DFT results

Au7Zn2Ga2 (space group Imm2), (010) surface, 12.4 Å film by PBEsol -> surface energy γ 0.76 J/m^2
Ag2CuIn4 (space group C2/m), (100) face, 11.9 Å thick film by r2SCAN -> surface energy γ 0.79 J/m^2
RuRh2Co2Al5 (space group Cm), (010) face, 4.1 Å thick film by r2SCAN+rVV10 (remark: doubtful: it includes the strain energy of another functional's geometry) -> surface energy γ 2.51 J/m^2
ScAlN2 (space group P4/nmm), (100) face, 12.3 Å thick film by r2SCAN+rVV10 -> surface energy γ 2.86 J/m^2
HfSn2GeO8 (space group Immm), (010) face, 10.0 Å thick film by PBEsol -> surface energy γ 1.09 J/m^2
BaIrAs2 (space group Cmcm), (001) face, 9.0 Å thick film by PET-OMAD-S (machine-learned potential) -> surface energy γ 0.67 J/m^2
InGa4As3Sb2 (space group R3m), (11-20) face, 6.3 Å thick film by PBEsol -> surface energy γ 0.59 J/m^2
Ti3VC3 (space group Cmcm), (001) face, 4.3 Å thick film by HSE06 (remark: doubtful: it includes the strain energy of another functional's geometry) -> surface energy γ 1.88 J/m^2
In3Al2AsSb4 (space group C2), (100) face, 19.8 Å thick film by PBEsol -> surface energy γ 0.65 J/m^2
V2IrTe6 (space group C2/m), (010) face, 4.0 Å thick film by HSE06 (remark: doubtful: it includes the strain energy of another functional's geometry) -> surface energy γ 0.64 J/m^2
YZnRhGe2 (space group I-4m2), (100) face, 8.0 Å thick film by SevenNet-0 (machine-learned potential) -> surface energy γ 0.88 J/m^2
CuNi3Sn2Sb (space group Cm), (010) surface, 8.0 Å film by SevenNet-l3i5 (machine-learned potential) -> surface energy γ 1.02 J/m^2
ScZr2N3 (space group P-3m1), (10-10) surface, 5.5 Å film by TM (remark: doubtful: it includes the strain energy of another functional's geometry) -> surface energy γ 3.33 J/m^2
MgCdS2 (space group Pna21), (100) face, 7.1 Å thick film by PBEsol -> surface energy γ 0.47 J/m^2
MgSc2MnO6 (space group R-3), (11-20) face, 5.3 Å thick film by HSE06 -> surface energy γ 1.28 J/m^2
SrAg3Ga2 (space group C2/m), (100) surface, 14.8 Å film by HSE06 (remark: doubtful: it includes the strain energy of another functional's geometry) -> surface energy γ 0.74 J/m^2
RbNa2TaSe4 (space group I-42m), (100) face, 15.1 Å thick film by r2SCAN -> surface energy γ 0.21 J/m^2
2H-YCuO2 (space group P63/mmc), (11-20) surface, 7.0 Å film by HSE06 -> surface energy γ 0.99 J/m^2
Rh3Ga2Al2 (space group R-3m), (0001) face, 13.5 Å thick film by r2SCAN -> surface energy γ 1.27 J/m^2
W2Mo8Cr (space group C2/m), (100) surface, 22.9 Å film by HSE06 (remark: doubtful: it includes the strain energy of another functional's geometry) -> surface energy γ 3.90 J/m^2
MgPd2Sb (space group Fm-3m), (110) surface, 6.8 Å film by HSE06 (remark: doubtful: it includes the strain energy of another functional's geometry) -> surface energy γ 0.87 J/m^2
ScTi5Co6 (space group Immm), (001) face, 12.6 Å thick film by r2SCAN (remark: doubtful) -> surface energy γ 2.43 J/m^2
Pt3Ag (space group R-3m), (11-20) face, 8.3 Å thick film by r2SCAN+SOC (remark: doubtful: it includes the strain energy of another functional's geometry) -> surface energy γ 1.93 J/m^2
Ta3Ge2 (space group P4/mbm), (100) surface, 6.8 Å film by optPBE-vdW (remark: doubtful: it includes the strain energy of another functional's geometry) -> surface energy γ 2.08 J/m^2